[AM05] Cu₃Ba₂LuO₆ (P4/mmm) (remark: doubtful: the average over energy may be far from the value at the Fermi level itself, and can even change the other way): electronic density of states near the Fermi level (within about 0.4 eV) = 0.400 states/eV per atom
[DFT-r2SCAN] TaSiC₂ (P3m1), ordering with P3m1 symmetry, 12% of pairs unlike (remark: doubtful: the average over energy may be far from the value at the Fermi level itself, and can even change the other way): electronic density of states near the Fermi level (within about 0.4 eV) = 0.203 states/eV per atom
[DFT (LDA)] WTiMo2Te8 (Pm): electronic density of states near the Fermi level (within about 0.4 eV) = 0.442 states/eV per atom
[DFT (LDA)] WMo2ReSe8 (Pmm2), on the lattice of WMo2ReS8: electronic density of states near the Fermi level (within about 0.4 eV) = 0.225 states/eV per atom
[DFT-PBE] Cr2WAlN4 (P3m1) (remark: doubtful): electronic density of states near the Fermi level (within about 0.4 eV) = 0.614 states/eV per atom
[WC] TaRuCN (P3m1): electronic density of states near the Fermi level (within about 0.4 eV) = 0.541 states/eV per atom
[SCAN] FeSr₃N₃ (P6₃/m): electronic density of states near the Fermi level (within about 0.4 eV) = 0.144 states/eV per atom, largest local spin magnetic moment μ_spin = 1.864 Bohr magnetons
[PBE+D3] InAg₂ (Pmm2): electronic density of states near the Fermi level (within about 0.4 eV) = 0.284 states/eV per atom
[DFT-PBE] AlHf₆SiC₄ (P-6m2), using the W₆AlSiC₄ cell parameters: electronic density of states near the Fermi level (within about 0.4 eV) = 0.256 states/eV per atom
[DFT-r2SCAN] SnCr₃O₈ (C2/m), at 9 gigapascals: electronic density of states near the Fermi level (within about 0.4 eV) = 0.232 states/eV per atom, spin polarisation in the vicinity of the Fermi level = 100 %, largest local spin magnetic moment μ_spin = 2.165 Bohr magnetons
[DFT-PBE] DyLaRu6C4 (P6/mmm): electronic density of states near the Fermi level (within about 0.4 eV) = 0.743 states/eV per atom, spin polarisation in the vicinity of the Fermi level = -42.81 %, largest local spin magnetic moment μ_spin = 4.718 Bohr magnetons
[DFT-PBE] TiNbTaN₃ (P-6): electronic density of states near the Fermi level (within about 0.4 eV) = 0.258 states/eV per atom